First-principles data

## Mn2Ga5 (space group P4/mbm)
r2SCAN results
strain at the best match to InP(001) that keeps its symmetry: 4.9 %
smallest cell that fits InP(001) within 2%: 157 Å²
strain at the best simple match to InP(001) that keeps its symmetry: 4.9 %
strain at the best simple match to InP(001): 4.9 %

## Al1 Mg1 Na1 S4 Zn1 (space group I-4, No. 82)
r2SCAN results
strain at the best match to InP(001) that keeps its symmetry: 0.9 %
smallest cell that fits InP(001) within 2%: 35 Å²
strain at the best simple match to InP(001) that keeps its symmetry: 0.9 %
strain at the best simple match to InP(001): 0.9 %